DFT results

RuW3O8 [Immm]
functional: DFT-HSE06
calculated band gap: 0.00 eV

PbCuAgGeS3Se [P1]
functional: DFT-HSE06
calculated band gap: 2.21 eV

Hf2AuAg3 [P4mm]
functional: DFT-HSE06
calculated band gap: 0.00 eV

ScInGa2N4 [Cm], lattice fixed to that of ScInAl2N4
functional: DFT-HSE06
calculated band gap: 2.74 eV

ScGaAlN3 [P3m1], uniaxially strained by -1% along [1-100]
functional: DFT-HSE06
calculated band gap: 2.49 eV

Sn3As4 [I-43d]
functional: DFT-HSE06
calculated band gap: 0.50 eV

NaH3N3C3O3Cl [R3m], -2.25% biaxial strain in the (0001) plane, other dimensions held
functional: DFT-PBEsol
calculated band gap: 4.74 eV

InAl5N4As2 [R3], ε_biax = +2.4% in the (0001) plane, all other strains zero
functional: GW (G0W0@r2SCAN)
calculated band gap: 1.87 eV

InAl2As2Sb [Pm]
functional: DFT-HSE06
calculated band gap: 0.87 eV

Cd4SSeTe2 [R3m], ε_biax = +1% in the (0001) plane, all other strains zero
functional: DFT-HSE06
calculated band gap: 0.92 eV

Ti2N2O [I4/mmm], lattice fixed to that of Zr2N2O
functional: rSCAN
calculated band gap: 1.07 eV

Sc2Au4Cu2B [I4/mmm]
functional: DFT-HSE06
calculated band gap: 0.00 eV

SiSn [Imm2], uniaxially strained by -1.5% along [001]
functional: PBEsol+D3(BJ)
calculated band gap: 0.00 eV

Al2CS [P-4m2], at 6 GPa
functional: M11
calculated band gap: 5.83 eV

Sn2ScSbS5 [R3m]
functional: SOGGA
calculated band gap: 0.00 eV

Ti6Al2C [P-62m]
functional: DFT-HSE06
calculated band gap: 0.00 eV

HfSnO4 [I-4m2]
functional: DFT (LDA)
calculated band gap: 3.12 eV

Tl2ThSnS4 [P2/m]
functional: MGGAC
calculated band gap: 1.13 eV

calcium oxide (CaO), 4 GPa
functional: CAM-B3LYP
calculated band gap: 8.54 eV
experimental value: CaO (Fm-3m) at ambient pressure: band gap = 7.0 eV

CaMgSe2 [Cmcm]
functional: DD-r2SCANH
calculated band gap: 3.95 eV

RbNaZn2Sb2 [P-3m1]
functional: PBE0
calculated band gap: 2.02 eV

Al2Se5 [C2/m], uniaxially strained by -3% along [010]
functional: HSE06+D3(BJ)
remark: doubtful: the k-points may have missed a band edge, or a crossing of bands
calculated band gap: 2.14 eV

copper(I) dicyanamide (CuC2N3) [Cmcm], (001)-plane biaxial strain: +1%
functional: B3LYP
calculated band gap: 4.26 eV

MgHfIrAl [F-43m]
functional: PBE0
calculated band gap: 2.19 eV